Computed values

Task: estimate the DFT (r2SCAN) result for V$_6$Ni$_{16}$Si$_7$(110) (space group Fm$\bar{3}$m, no. 225) (terminated by V$_2$Ni$_8$Si$_3$ over 2 Ni).
Answer: work function 4.7 eV